Computed values

## P63/mmc Pt2B(10-10) on F-43m ZnSe(110), fit 2
r²SCAN+rVV10 with HSE06 band edges results
remark: this method failed a lab check: a barrier's change between two metals on one substrate
φBn: 1.08 eV
φBp: 1.26 eV

## C (100) [Fd3̄m]/PbTe (100) [Fm3̄m] interface
r²SCAN+rVV10 results
ideal work of separation: 1.29 J/m2
minimum distance across the interface d_min: 2.07 Å

## MgO (100) [Fm3̄m]/KCl (100) [Fm3̄m] interface
r²SCAN+rVV10 results
ideal work of separation: 0.284 J/m2
minimum distance across the interface d_min: 2.93 Å
interface dipole Δ: 0.167 eV

## P63/mmc MoS2(0001) on F-43m ZnSe(110)
r²SCAN+rVV10 with HSE06 band edges results
band offset VBM(MoS₂) − VBM(ZnSe): 0.418 eV
band offset CBM(MoS₂) − CBM(ZnSe): -0.478 eV

## W₂C (010) [Pbcn]/4H SiC (101̄0) interface
r²SCAN+rVV10 results
remark: this method failed a lab check: work of separation
ideal work of separation: 3.82 J/m2

## Fm-3m MgO(100) on P-3m1 CaMg2Sb2(10-11)
r²SCAN+rVV10 with HSE06 band edges results
band offset VBM(MgO) − VBM(CaMg₂Sb₂): -2.92 eV
band offset CBM(MgO) − CBM(CaMg₂Sb₂): 2.60 eV

## I4/mmm Sr4P2O(110) on Fd-3m Si(111), fit 3
r²SCAN+rVV10 results
minimum distance across the interface d_min: 2.27 Å

## Ag on CdSe(10-10)
r²SCAN with HSE06 band edges results
remark: this method failed a lab check: a barrier's change between two contacts on one III–V crystal; this method failed a lab check: a barrier's change between two nitrides or other such compounds on Si or Ge
φBn: 0.0219 eV
φBp: 1.39 eV
experiment: Ag on CdSe: Schottky barrier for electrons = 0.43 eV (300 K, n-type)